## a 5-layer stack of BN in Ab Bc Ca Ab Bc stacking, sites lettered from the bottom, anions in capitals
LDA results
remark: not checked against measurements
VBM relative to the vacuum level above: -5.542 eV
CBM vs. vacuum (top surface): -1.807 eV

## heterobilayer of MoS₂ stacked on polar α-In₂Se₃, √7×√7 on 2×2 cells, rotated by 19°, the polar layer strained to fit, the polar layer's dipole away from MoS2, which lies on its sixfold side
optB86b-vdW results
remark: not checked against measurements
VBM relative to the vacuum level above: -6.117 eV
CBM vs. vacuum (top surface): -5.705 eV

## AbA-BcB-AbA-BcB-AbA-BcB-stacked 6-layer WSe₂, stacking order: bottom → top, anions: uppercase
rev-vdW-DF2 with spin-orbit coupling results
remark: not checked against measurements
VB edge position at Γ relative to E_vac on the upper side: -5.047 eV
share of the VBM partial charge density in layer 1 from the bottom: 4 %
share of the VBM partial charge density in layer 2 from the bottom: 19 %
share of the VBM partial charge density in layer 3 from the bottom: 28 %
share of the VBM partial charge density in layer 4 from the bottom: 31 %
share of the VBM partial charge density in layer 5 from the bottom: 15 %

## 5-layer stack of WS2 in AbA CaC BcB CbC BaB stacking, stacking order: bottom → top, anions: uppercase
rev-vdW-DF2 results
remark: not checked against measurements
VBM relative to the vacuum level above: -5.388 eV
CBM vs. vacuum (top surface): -4.329 eV

## monolayer PtS2 on a polar monolayer of CuInP2S6, √3×√3 on 1×1 cells, rotated by 30°, the polar layer strained to fit, the polar layer's dipole towards PtS2, which lies on its side with the Cu
optB86b-vdW results
remark: not checked against measurements
VBM relative to the vacuum level above: -6.019 eV
CBM vs. vacuum (top surface): -4.734 eV

## a parallel bilayer of SnS2 on GaS in AbbA CaB stacking, sites lettered from the bottom, anions in capitals, strained to a common lattice
LDA results
remark: not checked against measurements
VBM relative to the vacuum level above: -6.228 eV
CBM vs. vacuum (top surface): -5.385 eV

## SnSe₂/CuInP₂Se₆ heterostructure (monolayer on polar monolayer), √3×√3 SnSe₂ on the Cu side of the 1×1 polar layer, rotated 30°, polar layer strained to match and polarized toward the interface
rev-vdW-DF2 results
remark: not checked against measurements
VBM relative to the vacuum level above: -5.989 eV
CBM vs. vacuum (top surface): -5.395 eV

## Janus H-MoSTe monolayer (S-Mo-Te, Te facing up) on a single WSe₂ layer in AbA CaC registry, stacking sequence read from the bottom up, capital letters denote anions, lattice-matched by strain
rev-vdW-DF2 results
remark: not checked against measurements
VBM relative to the vacuum level above: -3.827 eV
CBM vs. vacuum (top surface): -3.525 eV

## untwisted (0°) InSe bilayer with AbbA BccB interlayer registry, stacking order: bottom → top, anions: uppercase
r2SCAN+rVV10 results
remark: not checked against measurements
E_VBM − E_vac (top-side vacuum, k at 0.15 of Γ→K): -5.942 eV
share of the VBM partial charge density in layer 1 from the bottom: 50 %
share of the VBM partial charge density in layer 2 from the bottom: 50 %
CBM energy at the Γ point referenced to the top-surface vacuum level: -4.415 eV
fraction of the CBM probability density in layer 1 from the bottom: 48 %
fraction of the CBM probability density in layer 2 from the bottom: 52 %

## 5L-MoS₂ in the AbA/BaB/AcA/CbC/BcB stacking configuration, stacking order: bottom → top, anions: uppercase
r2SCAN+rVV10 results
remark: not checked against measurements
VB edge position at Γ relative to E_vac on the upper side: -5.562 eV
share of the VBM partial charge density in layer 1 from the bottom: 1 %
share of the VBM partial charge density in layer 2 from the bottom: 12 %
share of the VBM partial charge density in layer 3 from the bottom: 35 %
share of the VBM partial charge density in layer 4 from the bottom: 41 %
share of the VBM partial charge density in layer 5 from the bottom: 11 %

## antiparallel bilayer of GaSe in AbbA BaaB stacking, stacking order: bottom → top, anions: uppercase
LDA results
remark: not checked against measurements
VBM relative to the vacuum level above: -5.632 eV
CBM vs. vacuum (top surface): -4.030 eV

## MoSe₂/H-MoSTe heterobilayer (AbA CbC stacking, Janus layer Te–Mo–S, all listed bottom to top), stacking sequence read from the bottom up, capital letters denote anions, lattice-matched by strain
rev-vdW-DF2 results
remark: not checked against measurements
VBM relative to the vacuum level above: -6.172 eV
CBM vs. vacuum (top surface): -5.402 eV

## WSe₂/MoSe₂/WSe₂ van der Waals heterostructure with the bottom-to-top stacking sequence AbA/BcB/CaC, stacking sequence read from the bottom up, capital letters denote anions, lattice-matched by strain
optB86b-vdW results
remark: not checked against measurements
VBM relative to the vacuum level above: -5.204 eV
CBM vs. vacuum (top surface): -4.093 eV

## α-In₂Se₃-like monolayer In₂S₃, relaxed from an initially polar configuration at a biaxial strain of -1%, lower cations in fourfold and upper cations in sixfold coordination
PBEsol results
remark: not checked against measurements; another form is lower than the polar one
VBM relative to the vacuum level above: -6.975 eV
CBM vs. vacuum (top surface): -5.770 eV

## parallel bilayer of GaS on H-MoTe2 in AbA BccB stacking, stacking sequence read from the bottom up, capital letters denote anions, lattice-matched by strain
r2SCAN+rVV10 results
remark: not checked against measurements
energy of the valence band top at K measured from the vacuum level above: -5.102 eV
share of the VBM partial charge density in layer 1 from the bottom: 100 %
share of the VBM partial charge density in layer 2 from the bottom: 0.00 %
vacuum-aligned CBM at K (top-side vacuum reference): -3.960 eV
fraction of the CBM probability density in layer 1 from the bottom: 100 %
fraction of the CBM probability density in layer 2 from the bottom: 0.00 %

## AA-stacked bilayer 1T-SnS₂, stacking order: bottom → top, anions: uppercase
optB86b-vdW results
remark: not checked against measurements
VBM relative to the vacuum level above: -6.861 eV
CBM vs. vacuum (top surface): -5.430 eV

## AbbA BcA-stacked parallel ZrSe₂-on-GaSe heterobilayer, stacking sequence read from the bottom up, capital letters denote anions, lattice-matched by strain
rev-vdW-DF2 with spin-orbit coupling results
remark: not checked against measurements
VB edge position at Γ relative to E_vac on the upper side: -5.624 eV
share of the VBM partial charge density in layer 1 from the bottom: 1 %
share of the VBM partial charge density in layer 2 from the bottom: 99 %
conduction band edge at M with respect to the vacuum level above the slab: -5.352 eV
fraction of the CBM probability density in layer 1 from the bottom: 1 %
fraction of the CBM probability density in layer 2 from the bottom: 99 %

## a 4-layer stack of H-MoTe2 in AbA BcB AbA BcB stacking, sites lettered from the bottom, anions in capitals
rev-vdW-DF2 with spin-orbit coupling results
remark: not checked against measurements
energy of the valence band top at K measured from the vacuum level above: -4.948 eV
share of the VBM partial charge density in layer 1 from the bottom: 1 %
share of the VBM partial charge density in layer 2 from the bottom: 44 %
share of the VBM partial charge density in layer 3 from the bottom: 2 %
share of the VBM partial charge density in layer 4 from the bottom: 53 %
E_CBM(0.63 Γ→K) − E_vac (top side): -4.156 eV

## antiparallel bilayer HfS₂ with AbC AcB stacking, 8 GPa out-of-plane compression, bottom-to-top site notation, anions capitalized
optB86b-vdW results
remark: not checked against measurements
VBM relative to the vacuum level above: -6.399 eV
CBM vs. vacuum (top surface): -5.310 eV

## 4-layer stack of WSi2N4 in AbBcBbA BcCaCcB CaAbAaC AbBcBbA stacking, stacking order: bottom → top, anions: uppercase
r2SCAN+rVV10 results
remark: not checked against measurements
VB edge position at Γ relative to E_vac on the upper side: -4.807 eV
share of the VBM partial charge density in layer 1 from the bottom: 90 %
share of the VBM partial charge density in layer 2 from the bottom: 10 %
share of the VBM partial charge density in layer 3 from the bottom: 0.00 %
share of the VBM partial charge density in layer 4 from the bottom: 0.00 %
vacuum-aligned CBM at K (top-side vacuum reference): -2.960 eV

## antiparallel bilayer PtS₂ with AbC AcB stacking, 4 GPa out-of-plane compression, bottom-to-top site notation, anions capitalized
LDA results
remark: not checked against measurements
VBM relative to the vacuum level above: -5.613 eV
CBM vs. vacuum (top surface): -4.838 eV

## an antiparallel bilayer of Bi2Se3 on InSe in AbbA CbAcB stacking, sites lettered from the bottom, anions in capitals, strained to a common lattice
rev-vdW-DF2 results
remark: not checked against measurements
VBM relative to the vacuum level above: -5.766 eV
CBM vs. vacuum (top surface): -5.117 eV

## stack of MoS2, MoS2 and WS2 (bottom to top) in AbA BcB CaC stacking, stacking sequence read from the bottom up, capital letters denote anions, lattice-matched by strain
r2SCAN+rVV10 results
remark: not checked against measurements
VB edge position at Γ relative to E_vac on the upper side: -5.555 eV
share of the VBM partial charge density in layer 1 from the bottom: 10 %
share of the VBM partial charge density in layer 2 from the bottom: 49 %
share of the VBM partial charge density in layer 3 from the bottom: 41 %
vacuum-aligned CBM at K (top-side vacuum reference): -4.464 eV
fraction of the CBM probability density in layer 1 from the bottom: 100 %

## parallel-stacked bilayer SnSe₂ in the AbC BcA configuration, stacking order: bottom → top, anions: uppercase
HSE06 on r2SCAN+rVV10 geometries results
remark: not checked against measurements
valence band edge position EV relative to E_vac above the slab (at 0.29 of the path from Γ to M): -6.503 eV
share of the VBM partial charge density in layer 1 from the bottom: 50 %
share of the VBM partial charge density in layer 2 from the bottom: 50 %
conduction band edge at M with respect to the vacuum level above the slab: -5.291 eV
fraction of the CBM probability density in layer 1 from the bottom: 50 %
fraction of the CBM probability density in layer 2 from the bottom: 50 %

## WSe₂ (bottom)/WSSe (top) bilayer with stacking sequence AbA CbC and Se-W-S planes in ascending order, stacking sequence read from the bottom up, capital letters denote anions, lattice-matched by strain
rev-vdW-DF2 results
remark: not checked against measurements
VBM relative to the vacuum level above: -5.907 eV
CBM vs. vacuum (top surface): -4.521 eV

## bilayer of MoSSe (S-Mo-Se from the bottom) on MoSSe (Se-Mo-S from the bottom) in AbA BaB stacking, stacking order: bottom → top, anions: uppercase
rev-vdW-DF2 with spin-orbit coupling results
remark: not checked against measurements
VB edge position at Γ relative to E_vac on the upper side: -4.888 eV
share of the VBM partial charge density in layer 1 from the bottom: 50 %
share of the VBM partial charge density in layer 2 from the bottom: 50 %
E_CBM(0.52 Γ→K) − E_vac (top side): -3.934 eV
fraction of the CBM probability density in layer 1 from the bottom: 50 %
fraction of the CBM probability density in layer 2 from the bottom: 50 %

## 4-monolayer-thick MoSe₂ film stacked AbA/BcB/AbA/BcB from bottom to top, stacking order: bottom → top, anions: uppercase
optB86b-vdW results
remark: not checked against measurements
VBM relative to the vacuum level above: -5.227 eV
CBM vs. vacuum (top surface): -4.255 eV

## 1L-SnTe in the SnS-type phase, initially polar structure relaxed at -2% zigzag strain and fixed armchair cell length
PBEsol with spin-orbit coupling results
remark: not checked against measurements; it has no polar well
valence band maximum relative to the vacuum above (at 0.80 of the way from Γ to X): -3.746 eV
E_CBM(0.80 Γ→Y) − E_vac (top side): -3.542 eV

## antiparallel bilayer of WSi2N4 on MoSi2N4 in AbBcBbA CbBaBbC stacking, stacking sequence read from the bottom up, capital letters denote anions, lattice-matched by strain
LDA results
remark: not checked against measurements
VBM relative to the vacuum level above: -5.357 eV
CBM vs. vacuum (top surface): -3.826 eV

## parallel bilayer of CdI2-type ZnCl2 on H-MoTe2 in AbA BcA stacking, stacking sequence read from the bottom up, capital letters denote anions, lattice-matched by strain
rev-vdW-DF2 results
remark: not checked against measurements
VBM relative to the vacuum level above: -4.996 eV
CBM vs. vacuum (top surface): -3.866 eV

## an SnS-type monolayer of SnS, at -1% biaxial strain, relaxed from a polar start
LDA results
remark: not checked against measurements; it has no polar well
VBM relative to the vacuum level above: -4.605 eV
CBM vs. vacuum (top surface): -3.523 eV

## an antiparallel bilayer of ZrSe2 in AbC AcB stacking, under a vertical pressure of 2 GPa, sites lettered from the bottom, anions in capitals
HSE06 on r2SCAN+rVV10 geometries results
remark: not checked against measurements
VB edge position at Γ relative to E_vac on the upper side: -6.117 eV
share of the VBM partial charge density in layer 1 from the bottom: 68 %
share of the VBM partial charge density in layer 2 from the bottom: 32 %
conduction band edge at M with respect to the vacuum level above the slab: -4.981 eV
fraction of the CBM probability density in layer 1 from the bottom: 11 %
fraction of the CBM probability density in layer 2 from the bottom: 89 %